Simulation summary

triclinic BiMnVO5 (P-1, No. 2) was studied in r2SCAN+U, where its m*_DOS (electrons) equals 5.8 m₀, its conduction band effective density of states Nc at room temperature equals 3.5e+20 cm^-3, its energy offset of the next same-spin conduction band equals 0.00 eV, its effective mass (holes) equals 4.1 m₀, its effective hole mass for density of states calculations equals 5.0 m₀ and its effective density of states in the valence band at room temperature equals 2.8e+20 cm^-3.
Within r2SCAN+rVV10, monoclinic CaTmAgTe3 (P21/m, No. 11) is found to have an average volume per atom of 29 Å³ per atom.